At the CCSD(T)//ωB97X-D3(BJ) level, the gas-phase dissociation BHFCl → BFCl + H (remark: not checked against measurements) shows a bond dissociation energy at 0 K of 4.53 eV.
According to transition-state theory on rev-vdW-DF2//r2SCAN+rVV10 (no better than guessing on published processes), the initial uptake of HfCl4 after the inhibitor 3-hexyne (100 Pa; a layer with a one-molecule gap in each cell wherever it stays) on bare Cu(111) surface relative to amorphous Al2O3 with 7.2 OH nm⁻² (10 Pa precursor partial pressure) (remark: this method missed its lab check on sticking probabilities; first steps on ideal surfaces, not a film's selectivity; one patch of a glass that a learned potential made; the limits are for a further step that takes 1 s or no time; the slab has a lower form; this approach missed its lab check on selectivity; uptake on Al2O3 may be too high) has a lower limit of log10 of the uptake rate on Cu(111) over that on Al2O3 (150 °C) of -8.8, a lower limit of log10 of the uptake rate on Cu(111) over that on Al2O3 (350 °C) of -11.1, a upper limit of log10 of the uptake rate on Cu(111) over that on Al2O3 (150 °C) of 0.0 and a upper limit of log10 of the uptake rate on Cu(111) over that on Al2O3 (350 °C) of -0.1.
According to ωB97M-V/SMD//B3LYP-D4, the reaction Si(OH)3-SiH3 + OH⁻ (Si-Si cleavage, aqueous, Si cluster model) (2 extra explicit H2O, [etchant] = 1 M, associative pathway) (remark: this method missed its lab check) has an electronic energy of the product complex relative to the separated reactants of -183.7 kJ/mol.
According to scalar-relativistic CCSD(T), a free pair of neutral nitrogen and barium atoms (lowest potential curve found, separated-atom asymptote set to zero) (remark: not checked against measurements) has an interaction energy (0.2 Å apart) of 7175.6 eV, an interaction energy (0.25 Å apart) of 4422.5 eV, an interaction energy (0.35 Å apart) of 2035.1 eV, an interaction energy (0.4 Å apart) of 1463.7 eV, an interaction energy (0.45 Å apart) of 1066.9 eV and an interaction energy (0.5 Å apart) of 787.3 eV.
At the harmonic transition-state theory on r2SCAN+rVV10//rev-vdW-DF2 level, the formation of SiH2I* and an adsorbed iodine atom from SiH2I2* on silicon-terminated C49-type TiSi2(021) (Miller indices for a < c < b) (remark: the same calculation in rev-vdW-DF2 missed its lab check on barriers; it probably has a faster way to split; the saddle is mainly another motion than the bond's breaking; further bonds break past the saddle) shows a log10 of the forward rate constant in s⁻¹ (200 °C) of 11.9, a log10 of the forward rate constant in s⁻¹ (300 °C) of 11.9, a log10 of the forward rate constant in s⁻¹ (400 °C) of 11.9, a log10 of the backward rate constant in s⁻¹ (300 °C, per site at unit coverages) of -2.9 and a log10 of the reaction probability per collision from the gas (300 °C) of -1.0.
According to LAK on r2SCAN geometries, an O atom (bonded to 2 In and 1 Ga; 3.84 Å from the defect) at an O vacancy holding one H (charge -1; as H on metal; the missing O was bonded to 1 In, 1 Ga and 1 Zn; nearest metals Zn at 1.6 Å, Ga at 2.1 Å, In at 2.7 Å, In at 3.6 Å and In at 3.7 Å) in a-InGaZnO4 at a low density of 5.24 g/cm³ (remark: such values missed their lab check; a learned potential made the glass; metals trap two of the electrons, and in HSE06 such forms are almost never as stable as charge +1; includes a lasting rearrangement of the glass) has a quadrupole coupling C_Q of ¹⁷O of 4.68 MHz.
According to r2SCAN on HSE06 geometries, V_Ti in rutile O2Ti (space group P4_2/mnm) (charge 0, spin 1, about C1 symmetry, nucleus: Ti with 6 O at 1.80 to 2.06 Å, 4.04 Å from the atom with the most spin) (remark: the state is in doubt) has a net spin on the atom (in its Voronoi cell) of 0.001 electrons.
According to optB88-vdW//r2SCAN+rVV10, the reaction PhPO3H2 → C6H6O3P* + H* (by O-H scission, opening one of the surface's Si-O bonds; PhPO3H2 = phenylphosphonic acid) on methylated amorphous SiO2 with 2.8 Si-CH3/nm² and 1.4 OH/nm² (model of SiOCH) (A = 1.45 nm² per cell) (remark: not checked against measurements; one patch of a glass that a learned potential made; the slab may have a lower form) has a reaction energy (from the separated reactants to the adsorbed products) of -0.76 eV.
According to RPBE//rev-vdW-DF2, the reaction CNH2* → NH2* + C* on N/Ti-terminated TiN(100) has an activation barrier from the adsorbed reactant of 0.76 eV.
According to CCSD(T)//ωB97X-D3(BJ), I atom loss from gaseous ZnHI to form ZnH (remark: not checked against measurements) has a bond dissociation energy at 0 K of 3.45 eV.
At the RPBE//rev-vdW-DF2 level, atomic I adsorbed on Al/Ni-terminated NiAl(110) precovered with 3.2 I per nm² (in-plane cell area 0.94 nm²) (remark: the same calculation in rev-vdW-DF2 missed its lab check on clean surfaces) shows an adsorption energy (negative if bound) of -2.15 eV and a change in adsorption energy from the clean surface (positive if weaker) of -0.01 eV.
According to B2GP-PLYP-D3(BJ)//ωB97X-D3(BJ), the gas-phase dissociative ionization e⁻ + GaMe(NMe2)2 → Ga(NMe2)2 + CH3⁺ + 2 e⁻ (remark: not checked against measurements) has a thermochemical threshold energy at 0 K of 13.01 eV.
According to PBEsol, tetragonal H4HfV2 (space group I4_1/a) (DFT-r2SCAN optimised crystal structure) has a ballistic conductance per area (across the (001) plane) of 0.428 ×10¹⁵ S/m², a ballistic conductance per area (across the (100) plane) of 0.569 ×10¹⁵ S/m², a ballistic conductance per area (across the (110) plane) of 0.562 ×10¹⁵ S/m², a ballistic conductance per area (across the (101) plane) of 0.560 ×10¹⁵ S/m² and a ballistic conductance per area (across the (111) plane) of 0.560 ×10¹⁵ S/m².
At the r2SCAN+rVV10 level, a C atom (in C2H6Al; bonded to 3 H and Al, and to Mo of the surface) of reacted AlMe2Cl (split into C2H6Al (on Mo) and Cl (on Mo)) on pristine Mo(110) (adsorption density 0.89 nm⁻²) (remark: other products may be lower) shows a shortest bond length C-H of 1.09 Å, a longest bond length C-H of 1.11 Å, a bond length C-Al of 2.06 Å, a bond length C-Mo (to the surface) of 2.51 Å and a height above the adsorbate-free surface's top heavy atom of 2.6 Å.
According to r2SCAN-D4//ωB97X-D3(BJ), the gas-phase dissociative ionization e⁻ + EtCOMe → CH3CH2CO + CH3⁺ + 2 e⁻ (parent molecule: 2-butanone) has a thermochemical threshold energy at 0 K of 13.45 eV.
At the HSE06 on r2SCAN+rVV10 geometries level, Al0.67Sc0.33N in the flat-layer P6_3/mmc-type hexagonal structure (planarity imposed), 8.33% of cation sites occupied by La (-2% biaxial strain relative to the wurtzite phase's (0001) plane, one Al28Sc16La4N48 SQS cell) (remark: not checked against measurements) shows an energy relative to the wurtzite film of 433.3 meV per formula unit.
At the HSE06 level, an In vacancy near the interface of amorphous Al2O3 on bixbyite In2O3(001) (3.7 Å into the bixbyite In2O3 from interface 1) (remark: one site in one model; a metastable level; this method missed its lab check) shows a transition level above valence band of bixbyite In2O3 (0/-1) of 2.15 eV, a transition level above valence band of bixbyite In2O3 (-1/-2) of 1.57 eV and a transition level above valence band of bixbyite In2O3 (-2/-3) of 1.74 eV.
At the LAK ΔSCF on r2SCAN geometries level, a Ga atom (neighbours O at 1.91, 1.92, 1.94, 1.95 and 1.99 Å; nearest metal Ga at 2.92 Å; 2.41 Å from the defect) at interstitial H (charge +1; as a hydroxyl; nearest metals Ga at 2.4 Å, Ga at 2.4 Å, Ga at 2.7 Å, Ga at 2.8 Å and Ga at 3.0 Å) in a-InGaO (In:Ga = 1:2) (remark: not checked against measurements; a learned potential made the glass; includes a lasting rearrangement of the glass; without the cell's charged background, about 0.2 eV higher per unit of positive charge) shows a core-level Ga 2p binding-energy shift (relative to its element's mean in the defect-free film) of -0.10 eV.
According to HSE06-D3(BJ) on r2SCAN+rVV10 geometries, a parallel bilayer of ZrS2 on GaSe in AbbA AbC stacking (stacking written from the bottom layer up, anion sites capitalized, lattice mismatch fully accommodated by strain) (remark: not checked against measurements) has an electrostatic potential step (vacuum above minus below) of -92.8 mV.
At the LAK + defect scattering theory level, W_Al in tetragonal Al3Ru2 (space group I4/mmm) (Al 4e site) (remark: not checked against measurements) shows a residual resistivity in the dilute limit (averaged over directions) of 28.0 μΩ cm per at.%.
According to rev-vdW-DF2, Co(CH3CH(CH3)NCHCHNC(CH3)CH3)* → Co* + CH3CH(CH3)NCHCHNC(CH3)CH3* on CoAl(110) (mixed Al/Co termination) (remark: this method puts whole depositions too far uphill; the program warned about an electronic state) has a reaction energy (each species adsorbed separately) of -0.30 eV.
At the transition-state theory on PBE0-D3(BJ) level, the gas-phase reaction Ga(OEt)3 + H2O → Ga(OH)(OEt)2 + EtOH (remark: not checked against measurements; the saddle lies below the separated products; the reactants first form a complex; the barrier from the reactants' complex may be much higher) shows a log10 of the rate per molecule in s⁻¹ under 100 Pa of the co-reactant (200 °C) of 6.5, a log10 of the rate per molecule in s⁻¹ under 100 Pa of the co-reactant (300 °C) of 5.8 and a log10 of the rate per molecule in s⁻¹ under 100 Pa of the co-reactant (400 °C) of 5.3.
At the ωB97M-V/C-PCM//B3LYP-D4 level, the aqueous cleavage of the In-N bond of [In(OH)3-NH2]⁻ (a cluster model of InN in an alkali) by OH⁻ (3 further explicit waters, etchant at 1 mol/L, hydrolysis) (remark: this method missed its lab check; the change with temperature is unreliable; continuum solvation is poor at so high a charge; the metal has fewer neighbors than in many solids, so may react far more easily than its film; the metal may hold too few waters; ωB97M-V's barriers on metals are below measured ones) shows a log10 of the Eyring rate per bond in s⁻¹ (80 °C, 1 mol/L of etchant) of 10.3.
According to harmonic transition-state theory on rev-vdW-DF2, the elementary step RuO3(OH)(ads) + H(ads) → RuO3(ads) + H2O(ads) on CsCl-type RuSi(110) with Ru/Si termination (remark: this method missed its lab check on barriers; the saddle is only one stage's, and another may be higher; DFT didn't follow the whole path; a reactant or product has no intact minimum) has a log10 of the forward rate constant in s⁻¹ (200 °C, per site at unit coverages) of -6.0, a log10 of the forward rate constant in s⁻¹ (300 °C, per site at unit coverages) of -2.6 and a log10 of the forward rate constant in s⁻¹ (400 °C, per site at unit coverages) of -0.2.
According to transition-state theory on RPBE with r2SCAN+rVV10's prefactor, a single Al adatom at a B step (with a triangular microfacet) of Cu(111) (remark: the same calculation in r2SCAN+rVV10 missed its lab check on barriers; the adatom is metastable, as it's lower once it enters or rearranges the surface; the prefactor is assumed, and may be tenfold off; only a scale, as the barrier is under 3 kT) has a rate per path of descending the step by exchange (25 °C) of 6e+11 s⁻¹, a rate per path of descending the step by exchange (100 °C) of 8e+11 s⁻¹, a rate per path of descending the step by exchange (250 °C) of 1.1e+12 s⁻¹ and a rate per path of descending the step by exchange (400 °C) of 1.4e+12 s⁻¹.
At the RPBE//r2SCAN+rVV10 level, a full inhibitor layer of (dimethylamino)dimethyl(3,3,3-trifluoropropyl)silane (bound by SiMe2(C2H4CF3)(NMe2) → SiC7H15NF3* + ½ H2) on bare Ru(0001) surface (grafting density 1.9 molecules/nm², 1.57 nm² simulation cell) (remark: r2SCAN+rVV10 missed its lab check on layers' densities and losses) shows a mean reaction energy per molecule of 1.31 eV and a reaction energy of putting back the most weakly held molecule of 1.77 eV.
According to ωB97M-V/SMD//B3LYP-D4, the aqueous cleavage of the Si-O bond of Si(OH)2-O in the ring Si(OH)2O(Si(OH)2O)2 (a cluster model of strained SiO2) by H3PO4 (3 extra explicit H2O, [etchant] = 1 M, associative pathway) (remark: this method missed its lab check) has a Gibbs energy of the reactant complex relative to the separated reactants (25 °C) of 5.7 kJ/mol, a Gibbs energy of the first transition state relative to the separated reactants (Si-O forms and H transfer, 25 °C) of 70.0 kJ/mol, a Gibbs energy of the intermediate relative to the separated reactants (adduct, 25 °C) of 47.8 kJ/mol, a Gibbs energy of the second transition state relative to the separated reactants (Si-O breaks and 3 H transfers, 25 °C) of 75.4 kJ/mol and a Gibbs energy of the product complex relative to the separated reactants (25 °C) of 26.2 kJ/mol.
At the PBEsol level, wurtzite Al0.67Sc0.33N with Ca on 4.17% of the cation sites and O on 4.17% of the anion sites (stress-free, one quasi-random Al30Sc16Ca2N46O2 cell, single domain) (remark: the same calculation in r2SCAN+rVV10 missed its lab check) shows a piezoelectric constant d33 of 43.1 pm/V, a piezoelectric constant d31 of -14.8 pm/V, a piezoelectric constant d15 of -2.4 pm/V and a piezoelectric constant d33,f of a clamped film (along c) of 19.27 pm/V.
According to ωB97M-V/C-PCM//B3LYP-D4, Si-Ge bond breaking by OH⁻(aq) in SiGe modeled as a SiH2(OH)-Ge(SiH3)3 cluster (3 extra explicit H2O, [etchant] = 1 M, direct route, no adduct) (remark: this method missed its lab check) has a Gibbs energy of the reactant complex relative to the separated reactants (25 °C) of -17.5 kJ/mol, a Gibbs energy of the first transition state relative to the separated reactants (Si-O forms, Si-Ge breaks and H transfer, 25 °C) of 38.1 kJ/mol, a Gibbs energy of the intermediate relative to the separated reactants (with the bond broken and a new group on the center, 25 °C) of -69.8 kJ/mol, a Gibbs energy of the second transition state relative to the separated reactants (H transfer, 25 °C) of -29.5 kJ/mol and a Gibbs energy of the product complex relative to the separated reactants (25 °C) of -76.4 kJ/mol.
At the HSE06 level, C on O's site in β-Ga2O3 (space group C2/m) (on the O site with 3 Ga neighbours at a mean 1.87 Å, net spin 1 μB at charge +1 and 0 μB at charge 0) (remark: one charge is never the lowest (negative U)) shows a mass-weighted displacement ΔQ between the charge states (+1/0) of 2.41 amu^½ Å and a largest displacement of an atom between the charge states (+1/0) of 0.19 Å.
At the ωB97M-V//ωB97X-D3(BJ) level, the gas-phase DEA reaction e⁻ + PtH → Pt⁻ + H (remark: not checked against measurements) shows a thermochemical threshold energy at 0 K of 1.69 eV.
According to ωB97M-V/SMD//B3LYP-D4 with no outer waters, the neutral complex [MoF2(OH)2(H2O)2] in water (distorted octahedral, triplet) has an intrinsic atomic orbital charge on Mo of 1.77 e, a mean intrinsic atomic orbital charge per F ligand of -0.63 e, a mean intrinsic atomic orbital charge per hydroxide ligand of -0.42 e, a mean intrinsic atomic orbital charge per water ligand of 0.16 e, an intrinsic atomic orbital charge on the most positive H of 0.444 e and a spin population on Mo of 1.84.